compound  symmetry  case  theory  remark  result
abstraction reaction GeH4 + OH → GeH3 + H2O in the gas phase  -  -  PBE0-D3(BJ)//ωB97X-D3(BJ)  -  ΔH_rxn at 298 K -133.4 kJ mol⁻¹
Si(001)-2×1 with adsorbed H on all spectator sites  -  band of the antisymmetric Si-H stretch of SiH3 bonded to Ge (4 modes per cell) at the reacting site after the step Si2H6(g) → SiH3* + SiH3* (at the two atoms of one dimer (bare Ge and bare Ge)), 2.4 nm² cell  DFT-PBEsol  the product may have lower forms  d_avg of the bonds involved in the stretching mode 1.499 Å
amorphous Ga2O3  -  O vacancy (charge +1; the missing O was bonded to 3 Ga; nearest metals Ga at 1.9 Å, Ga at 2.0 Å, Ga at 2.2 Å, Ga at 3.1 Å and Ga at 3.3 Å)  DFT-HSE06  not checked against measurements; a learned potential made the glass  energy relative to the average of the states with one more and one fewer electron (positive means this form is never stable) 0.38 eV
amorphous In-Ga-Zn oxide (In:Ga:Zn = 1:1:2)  -  Zn atom (neighbours O at 1.88, 1.91 and 1.94 Å; H at 1.73 Å; nearest metal Ga at 2.85 Å; 1.73 Å from the defect) at interstitial H (charge 0; as H on metal; nearest metals Zn at 1.7 Å, Zn at 2.0 Å, Ga at 2.6 Å, Ga at 3.3 Å and In at 3.3 Å)  LAK on r²SCAN geometries  a learned potential made the glass; the structure isn't a minimum in HSE06; this form is never the stable one in HSE06  s-like net spin within the atom's PAW radius -0.011 electrons; atomic p spin population (PAW sphere) 0.012 electrons; d spin density integrated over the atom's PAW sphere 0.055 electrons
RuCpEt(CO)2 adsorbed on β-Si3N4(0001) with 6.0 NH2 and 6.0 NH per nm²  -  coverage 0.67 per nm², intact  r²SCAN+rVV10  -  distortion energy of the surface on adsorption 0.01 eV; adsorbate contribution to the deformation energy 0.02 eV; adsorbate-surface interaction energy relative to the deformed fragments -0.65 eV; nonlocal dispersion contribution to the adsorption energy -0.40 eV
SiF4 adsorbed on Si-terminated tetragonal WSi2(112)  -  -  r²SCAN+rVV10//rev-vdW-DF2  the same calculation in rev-vdW-DF2 missed its lab check on binding energies  harmonic ΔG_ads at 200 °C, 10 Pa 0.81 eV; harmonic ΔG_ads at 300 °C, 10 Pa 1.02 eV; harmonic ΔG_ads at 400 °C, 10 Pa 1.22 eV
vacuum-separated HfO2 (011) slab containing 8 cation planes and constructed from the non-centrosymmetric orthorhombic structure (space group Pca2_1)  -  polar axis c, with 1 H2O taken up on each face and 1 × (H⁺ taken off on the positive face and H⁺ added on the negative face) per 37 Å² cell  r²SCAN+rVV10  not checked against measurements  cation layer 7–8 spacing change vs. bulk (layer 1 at the positive polar face) -7.7 %
gaseous NbF4(NCO)  -  name: tetrafluoro(isocyanato)niobium  ωB97M-V//ωB97X-D3(BJ)  -  N 2p component of the MO emptied upon vertical ionization 55 %; O 2p component of the MO emptied upon vertical ionization 31 %; F 2p component of the MO emptied upon vertical ionization 8 %; root-mean-square radius of the orbital emptied on vertical ionisation 1.7 Å
gaseous Ni(MeCp)F  -  name: fluoro(methylcyclopentadienyl)nickel  binary-encounter-Bethe (BEB) theory on Hartree-Fock orbitals with an ωB97M-V threshold  not checked against measurements; its ionization threshold is unsure; Hartree-Fock's electronic state may differ from DFT's  σ_ion (total, electron impact, 10 eV) 0.232 Å²; σ_ion (total, electron impact, 12 eV) 0.837 Å²; σ_ion (total, electron impact, 15 eV) 1.75 Å²; σ_ion (total, electron impact, 20 eV) 4.55 Å²; σ_ion (total, electron impact, 30 eV) 9.27 Å²; σ_ion (total, electron impact, 50 eV) 13.8 Å²
amorphous MoO3, OH coverage 4.1 nm⁻² (native MoOx model)  -  reaction O-H* + RuO4 → O* and (RuO4·H)*, 1.46 nm² cell, gas at 10 Pa  transition-state theory on ωB97M-V//r²SCAN+rVV10  r2SCAN+rVV10 missed its lab check on sticking probabilities; a lower path may exist; its electronic state is in doubt; one patch of a glass that a learned potential made; the product can fall back, so it assumes a further step that takes 1 s; with estimated vibrations  log10 of the net rate per site in s⁻¹ at 150 °C, ignoring competing reactions -19.2; log10 of the net rate per site in s⁻¹ at 250 °C, ignoring competing reactions -17.7; log10 of the net rate per site in s⁻¹ at 350 °C, ignoring competing reactions -16.7; log10 of the net rate per site in s⁻¹ at 450 °C, ignoring competing reactions -16.0
a single Ru adatom on W(110) with Ni in a quarter of its top layer  -  -  r²SCAN+rVV10  not checked against measurements; the added element's arrangement is assumed  lowest hopping diffusion barrier 0.924 eV; surface exchange barrier 1.316 eV
CuAu-I Ga0.5Al0.5As  -  bismuth substitutional on gallium, an ordered alloy  r²SCAN with HSE06 band edges  spin-orbit coupling matters here, and is left out  (0/+1) CTL above the VBM 0.82 eV; (0/+1) CTL below the CBM 1.03 eV
gas-phase electron-impact ion-pair formation InOI + e⁻ → InO⁺ (weakly bound complex) + I⁻ + e⁻  -  -  r²SCAN-D4//ωB97X-D3(BJ)  not checked against measurements  thermochemical onset at 0 K 8.44 eV
LaRuSi2  No. 11  r2SCAN structure, axes b < a < c  LAK + Boltzmann transport with a constant relaxation time  the same calculation in r2SCAN missed its lab check on Hall coefficients for a constant mean free path; a component's sign depends on the scattering that is assumed  orientation-averaged normal Hall coefficient at 295 K (low field, negative for n-type conduction) 1.59 ×10⁻¹⁰ m³/C
CH3CHCHC adsorbed on the Ru (0001) facet  -  -  r²SCAN+rVV10//rev-vdW-DF2  the same calculation in rev-vdW-DF2 missed its lab check  ΔE_form (ref. CH4(g) and H2(g)) 2.90 eV
clean (100)-oriented TiN surface  -  reaction [C2H6N]* + MoCp2H2 → H* + [C2H6N]MoH(C5H5)2 (MoCp2H2 = bis(cyclopentadienyl)dihydridomolybdenum) at a full inhibitor layer of bis(dimethylamino)dimethylsilane (bound by SiMe2(NMe2)2 → SiC4H12N* + C2H6N*; 1.1 per nm²), 1.78 nm² cell, gas at 10 Pa  transition-state theory on rev-vdW-DF2//r²SCAN+rVV10  not checked against measurements; from a constrained structure, not a true saddle; its electronic state is in doubt; the true top may be higher; with estimated vibrations  base-10 logarithm of the unimolecular rate constant from the adsorbed state in s⁻¹ at 250 °C -15.0
amorphous SiO2 with 4.1 OH per nm²  -  reaction O-[C3H9Si]* + Hf(MeCp)2Me2 → O-Hf(MeCp)2Me* + [C3H9Si]Me (Hf(MeCp)2Me2 = dimethylbis(methylcyclopentadienyl)hafnium) at a full inhibitor layer of (dimethylamino)trimethylsilane (bound by SiMe3(NMe2) + H* → SiC3H9* + C2H7N; 2.8 per nm²), less one molecule per cell,, 1.45 nm² cell, gas at 10 Pa  transition-state theory on ωB97M-V//r²SCAN+rVV10  not checked against measurements; a higher saddle may lie on the way; from a constrained structure, not a true saddle; one patch of a glass that a learned potential made; the slab has a lower form; with estimated vibrations  base-10 logarithm of the unimolecular rate constant from the adsorbed state in s⁻¹ at 250 °C -19.7
N_O in amorphous In-Ga-Zn-O (In:Ga:Zn = 5:1:6)  -  at an O site originally bonded to In at 2.14 Å, In at 2.20 Å, In at 2.21 Å, Fermi level at the conduction band minimum, against ½N2 and ½O2  DD-PBE0  a learned potential made the glass; not checked against measurements, and a related check on crystals missed; a single hole may be bound too weakly; one site in one model  energy of formation for charge state 0 4.90 eV
Ga vacancy near the interface of Al2O3 on GaN(0001)  -  0.8 Å into the GaN from interface 1, the Ga face, (0001), of GaN against Al2O3, at a site bonded to 3 N + 1 O  DFT-HSE06  one site in one model; the defect moves or rebonds away from this site; includes a wider rearrangement of the stack; not converged with the cell's size; this method missed its lab check  optical (vertical) defect level for charge +4 → +3, referenced to the valence band edge of GaN 1.00 eV; relaxation energy after the vertical transition from charge +4 to +3 0.78 eV; optical (vertical) defect level for charge +3 → +4, referenced to the valence band edge of GaN -0.59 eV; relaxation energy after the vertical transition from charge +3 to +4 0.81 eV; mass-weighted structural difference between the equilibrium geometries in charge states +4 and +3 2.6 amu^½ Å
Al(CH3)F2 adsorbed on the Mo (321) facet  -  -  rev-vdW-DF2  -  nearest-neighbour Al_ads–Mo_surf distance 2.83 Å; nearest-neighbour F_ads–Mo_surf distance 2.14 Å; Al–C bond distance in the adsorbate 1.97 Å; C–H bond distance in the adsorbate 1.10 Å; Al–F bond distance in the adsorbate 1.83 Å
zincblende Ge0.5Si0.5  No. 216  erbium substitutional on silicon, ordered model, charge +1, Er relaxed off the site  DFT-r2SCAN  rough, as its electronic state depends on the k-points  minimum erbium–germanium separation within the combined coordination environment of Er and its starting site 2.67 Å; 2nd shortest Er–Ge distance, counting neighbors of Er and of its unrelaxed position 2.70 Å; d(Er–Ge) for the 3rd–4th closest Ge atoms among the neighbours of Er and of its original site 2.82 Å
gas-phase reaction MoH2(EtCp)2 → MoH(EtCp)2 + H  -  -  ωB97M(2)//PBE0-D3(BJ)  not checked against measurements  enthalpy of reaction at 298 K 290.3 kJ mol⁻¹
cleavage of the GaO–OH bond in gas-phase GaO(OH)  -  -  CCSD(T)//ωB97X-D3(BJ)  not checked against measurements  bond dissociation energy at 0 K 3.85 eV
cleavage of the RhH–CO bond in gas-phase RhH(CO)  -  -  ωB97M-V//ωB97X-D3(BJ)  not checked against measurements  bond dissociation energy at 0 K 1.80 eV